First-principles data

According to r²SCAN, fluorine at the nitrogen position in GaN (gallium nitride) (q = 0) has an atoms-in-molecules (AIM) charge of one gallium atom 1.9 Å from the defect's center of 1.67 e, an atoms-in-molecules (AIM) charge of one gallium atom 2.0 Å from the defect's center of 1.64 e, an atoms-in-molecules (AIM) charge of one gallium atom 2.3 Å from the defect's center of 1.30 e, an average net Bader charge of 2 nitrogen atoms at a distance of 2.6 Å from the defect centre of -1.60 e, an atoms-in-molecules (AIM) charge of one nitrogen atom 2.8 Å from the defect's center of -1.59 e and a Ga QTAIM charge (single atom, 2.8 Å from the defect centre, lower-valued of 2 site types there) of 0.99 e.
According to r²SCAN, sodium at the gallium position in beta-Ga2O3 (charge -2, on the Ga site with 6 O at 1.94 to 2.07 Å, atom: Ga with 6 O at 1.87 to 2.13 Å, 3.0 Å from the defect) has a ground-state partial charge on gallium from Bader analysis of 1.99 e and a shift in the QTAIM atomic charge of Ga from its value in the defect-free crystal of -0.01 e.
At the r²SCAN on r²SCAN+rVV10 geometries level, a surface Ga atom (bonded to 3 O, and to O of the adsorbate; 1.3 Å below the adsorbate-free surface's top heavy atom) beside intact adsorbed hexafluoroacetylacetone (enol) on am-InGaZnO4 with a surface OH concentration of 6.9 per nm² (at a coverage of 0.86/nm²) (remark: one small patch, and a learned potential made the glass; the surface is metastable, as it has a lower form; at best metastable, as a reacted form is lower; a bond of the surface opens) shows an initial-state Bader charge of Ga (no core hole) of 1.91 e and a net Bader charge of the core-ionized gallium atom, core-hole charge included of 2.30 e.